DFT results

When trigonal Ta2TiBaO8 (No. 164) is calculated with r2SCAN (remark: without LO-TO splitting), the highest phonon wavenumber at q = 0 (without LO–TO splitting) is 986 1/cm.
When rhombohedral Si5CGe4 (No. 160) is calculated with PBEsol (remark: without LO-TO splitting), the highest phonon wavenumber at q = 0 (without LO–TO splitting) is 733 1/cm.
When BiN2F5 (Immm) is calculated with r²SCAN+D3(BJ), the average electron effective mass is 1.51 m0.
When Sn4S5Te3 (P3m1) is calculated with rVV10, the lowest optical phonon frequency at Γ (imaginary shown as negative) is 12.17 1/cm.
When MgPtCu4 (F-43m) is calculated with PBEsol, the E_f is -0.19 eV/atom.
We ran PBEsol on hexagonal SnPb (No. 187) and found that its density of states within about 0.2 eV of the Fermi energy is 0.206 states/eV per atom and its ⟨vF⟩ is 4.271 10⁵ m/s.
When K3OI (Pm-3m) is calculated with r2SCAN, the lowest optical phonon frequency at Γ (imaginary shown as negative) is 72.77 1/cm.
When monoclinic Al2ScGaN4 (No. 8) is calculated with PBEsol, the average electron effective mass is 0.51 m0.